Calculated properties

Formula & Symmetry & Functional & Result \\
\hline
I$_6$LiNaU & P$\bar{3}$1c & r2SCAN+U & n(U 6d) per atom summed over filled states 2.3; n(U 5f) per atom summed over filled states 2.8; mean energy of the filled uranium 5f states measured from the valence band edge -0.77 eV; n(I 5p) per atom summed over filled states 5.3; mean energy of the filled iodine 5p states measured from the valence band edge -1.37 eV \\
BaOSrTe & Cmcm & HSE06 & calculated bandgap energy 2.95 eV \\
S$_{42}$Sr$_{17}$Ta$_{10}$ & P1 & r2SCAN+rVV10 & average Bader volume of Sr 18.9 Å³; average Bader volume of Ta 13.3 Å³; average Bader volume of S 31.3 Å³ \\
Bi$_2$Zr$_7$ & P$\bar{6}$2m & r2SCAN & plasma frequency ω$_p$ 1.85 eV; root-mean-square Fermi velocity 2.18 ×10⁵ m/s; ρλ 34.9 ×10⁻¹⁶ Ω m²; ħω_p,min 1.71 eV; plasma frequency along the direction where it is highest 2.09 eV; ρλ along the most favorable axis 27.1 ×10⁻¹⁶ Ω m² \\